Q: What does r2SCAN+rVV10 give for monoclinic SnIn$_6$Te$_{10}$ [C2]?
A: The electric field gradient (EFG) V$_{zz}$ at tin nuclei is 2.89 ×10²¹ V/m² and the quadrupole asymmetry parameter for tin is 0.53.

Q: What does r2SCAN give for tetragonal CoTiZr [P4/nmm]?
A: The R(450 nm) is 55 %, the R(550 nm) is 50 %, the R(633 nm) is 55 % and the R(650 nm) is 54 %.

Task: estimate the r2SCAN result for orthorhombic Co$_2$MoNb$_2$Ta [Fmm2].
Answer: theoretical VBM–CBM gap 0.00 eV

Q: What does r2SCAN give for monoclinic NaN$_4$H$_{12}$B [Cc]?
A: The energy offset between the first and second valence bands is 0.00 eV.

Q: What does r2SCAN+rVV10 shifted to the HSE06 gap give for Cs4AsBr [C2/c]?
A: The static index of refraction (electronic only) is 2.55, the electronic part of the relative permittivity (ε$_{el}$) is 6.51, the index of refraction n for 589 nm light is 1.91, the long-wavelength birefringence is 0.353, the refractive-index anisotropy at 589 nm is 1.034 and the photon energy at which the direct absorption coefficient reaches 1 μm⁻¹ is 0.69 eV.

Q: What does r2SCAN give for tetragonal TaScSbO$_6$ [P4$_2$nm]?
A: The ⟨q$_{Bader}$⟩(Sc) is 2.14 e, the ⟨q$_{Bader}$⟩(Ta) is 2.96 e, the ⟨q$_{Bader}$⟩(Sb) is 2.64 e and the ⟨q$_{Bader}$⟩(O) is -1.29 e.

Task: estimate the r2SCAN result for monoclinic NaP$_4$N$_7$ [C2/c].
Answer: DOS effective mass m$_d$* of the conduction band 1.7 m₀, CB effective density of states at 300 K 5.6e+19 cm⁻³, gap to the next-higher conduction band 0.27 eV, m$_h$ 2.1 m₀, density of states effective mass of holes 3.5 m₀ and hole effective density of states (Nv) at 300 K 1.7e+20 cm⁻³

Task: estimate the r2SCAN result for rhombohedral Zn$_7$Sr$_2$ [R-3m].
Answer: atomic volume 19.5 Å³/atom

Task: estimate the r2SCAN+U result for triclinic Pu$_3$TlO$_9$ [P-1].
Answer: ⟨q$_{Bader}$⟩(Tl) 0.84 e, ⟨q$_{Bader}$⟩(Pu) 2.69 e and ⟨q$_{Bader}$⟩(O) -0.99 e

Task: estimate the r2SCAN result for CuSeO4 [Pnma].
Answer: maximum integrated spin magnetization within an atomic sphere 0.69 Bohr magnetons, splitting between spin-up and spin-down bands averaged over the top 1 eV of filled states 0.018 eV, mean spin-splitting energy over the first 1 eV of the unoccupied bands 0.002 eV and E(best non-AM order) − E(best AM order) 1.5 meV per magnetic atom
When CuSeO4 (Pnma) is measured, the ordered moment is 0.9 μB (for Cu, 7.2 K).

Q: What does r2SCAN give for the 119Sn Mössbauer spectrum of SrLaSn2 [P4/mmm]?
A: The Sn isomer shift relative to CaSnO$_3$ or SnO$_2$ is 2.20 mm/s, the Sn quadrupole splitting is 1.92 mm/s, the electric field gradient (EFG) V$_{zz}$ at tin nuclei is -23.1 ×10²¹ V/m² and the quadrupole asymmetry parameter for tin is 0.00.

Task: estimate the r2SCAN result for hexagonal PdSc$_2$ [P-62m].
Answer: ε″ (interband, 0.5 eV) 32, ε″ (interband, 0.75 eV) 20, ε″ (interband, 1 eV) 30, ε″ (interband, 1.25 eV) 26, ε″ (interband, 1.5 eV) 20 and ε″ (interband, 2 eV) 10